DFT results

[r²SCAN] orthorhombic ordered Ba0.5Sr0.5Ca2Ru4Si4 (Amm2, #38): density = 5.36 g/cc, signed distance to the hull of all other phases (positive above) = 17 meV per atom, cohesive energy = 5.25 eV atom⁻¹, electronic DOS g(E_F) = 0.30 per eV per atom
[r2SCAN+rVV10] RhPd4Ga2Ge (Pbam), (201) surface: WF = 4.9 eV
[r²SCAN] La7AcZr6N14 (R-3): shear modulus = 101 GPa, Young's modulus E = 252 GPa
[HSE06] orthorhombic Sr2Mn2O4Se (Pnma, #62): calculated band gap = 2.9 eV
[HSE06 with spin-orbit coupling] SrSnAs2 (C2/c): calculated band gap = 1.1 eV
[r2SCAN+rVV10] tetragonal KMgBi intermetallic (P4/nmm, #129), (001) slab: valence band maximum below the vacuum level = 2.3 eV
[r²SCAN] tetragonal SrYNiGa3 intermetallic (I-4m2, #119), (001) slab, no spin: surface energy per unit area = 0.3 J/m2
[r²SCAN] orthorhombic yttrium titanium oxide (YTi2O4) (Cmcm, #63): formation energy = -3.2 eV atom⁻¹
[an estimate of Eu²⁺'s light (r2SCAN+U ΔSCF and a learned potential's force constants)] BaSrHfSnO6 (F-43m): predicted Stokes shift ΔS for Eu²⁺ = 0.08 eV, estimated Eu²⁺ emission bandwidth at 300 K = 116 meV
[HSE06] orthorhombic calcium tantalum oxide (CaTa2O6) (Pbcn, #60): formation energy = -3.1 eV atom⁻¹
[r2SCAN+rVV10] orthorhombic calcium indium sulfide (CaIn2S4) (Cccm, #66): formation energy = -1.2 eV atom⁻¹
[r²SCAN] orthorhombic titanium boride (Ti11B10) (Cmmm, #65): weighted surface energy γ̄ (Wulff shape) = 2.50 J/m2, Wulff area fraction of the main facet family = 35 %, Wulff shape flatness = 1.37, elongation of the Wulff polyhedron = 1.04, Wulff shape sphericity Ψ = 0.89, formation energy of a 5-nanometer particle = -0.603 eV atom⁻¹
[a learned potential (on structures that it relaxed and DFT didn't)] tetragonal ZrSiO4 (I41/amd, #141), ion: O, by: vacancy, directions: 1 (remark: here with no correction for the supercell's size): diffusion barrier of oxygen vacancies along the easiest route, computed with a machine-learning force field (MLFF) = 1.41 eV
[r²SCAN] orthorhombic FeSn3 intermetallic (Cmce, #64): shear modulus = 34 GPa, Young's modulus E = 86 GPa
[r²SCAN] tetragonal FeOsAl4 intermetallic (I41/amd, #141): bulk modulus K = 182 GPa
[DD-r2SCANH with spin-orbit coupling] tetragonal AlGeAsO6 (P42nm, #102): calculated band gap = 5.3 eV
[r2SCAN+U+rVV10] rhombohedral strontium titanium oxide (SrTiO3) (R-3, #148): density = 4.64 g/cc, signed distance to the hull of all other phases (positive above) = 138 meV per atom; vs observed: SrTiO3 (Pm-3m): density 5.12 g/cm³ (293 K)
[r2SCAN+rVV10] tetragonal SrSn2Bi intermetallic (P4/mmm, #123), (221) slab: surface energy per unit area = 0.6 J/m2
[r²SCAN] hexagonal lanthanum tin nitride (La3SnN) (P63/mmc, #194): formation energy = -1.1 eV atom⁻¹
[r2SCAN+U, at the ground state's structure] trigonal LaMgBePN4 (P31, #144): Ce(III) 5d level depth below E_C (est.) = 0.36 eV
[r2SCAN+rVV10] SrPbMo2O8 (I-4): stabilisation energy of the self-trapped hole relative to the delocalised hole = 0.29 eV, self-trapped hole level depth = 1.01 eV
[r²SCAN] Co3PtCu2 (P-3m1) (remark: the magnetic order is undecided): magnetization M = 1.0 μB/atom
[r2SCAN+rVV10] cubic bismuth oxide (Bi2O3) (Pa-3, #205): density = 8.76 g/cc, signed distance to the hull of all other phases (positive above) = 42 meV per atom, cohesive energy = 4.03 eV atom⁻¹; vs observed: Bi2O3 (P21/c): cohesive energy 1735.6 kJ/mol (298.15 K, enthalpy of atomisation at 298 K); Bi2O3 (α, P21/c): density 9.4 g/cm³ (X-ray density)
[r²SCAN] rhombohedral silver gold aluminum oxide (AgAuAl2O4) (R-3m, #166), (10-14) slab: valence band maximum below the vacuum level = 4.4 eV
[r²SCAN] tetragonal Ir10Au16Be14Zn4Al (I4/m, #87): shear modulus = 58 GPa, Young's modulus E = 156 GPa
[r2SCAN+rVV10] tetragonal CsLiScIn3 intermetallic (P4/nmm, #129): formation energy = -0.3 eV atom⁻¹
[HSE06] monoclinic cobalt nickel gallium antimonide (CoNi23Ga12Sb12) (C2/m, #12): calculated band gap = 0.0 eV
[r²SCAN] monoclinic Co2Ir3 intermetallic (C2/m, #12): density = 17.80 g/cc, signed distance to the hull of all other phases (positive above) = 45 meV per atom, cohesive energy = 6.12 eV atom⁻¹, electronic DOS g(E_F) = 1.09 per eV per atom
[r²SCAN] CsNa2Si17 (Fd-3m): calculated band gap = 0.0 eV
[r²SCAN] Ta4HgTe2 (I4/mmm): formation energy = -0.2 eV atom⁻¹
[r2SCAN+rVV10] hexagonal yttrium nickel phosphide (Y2Ni12P7) (P-6, #174), (0001) slab, no spin: surface energy per unit area = 1.9 J/m2
[r²SCAN] TeO3 (R-3c): density = 6.32 g/cc, signed distance to the hull of all other phases (positive above) = -52 meV per atom, cohesive energy = 3.63 eV atom⁻¹; vs observed: density 5.07 g/cm³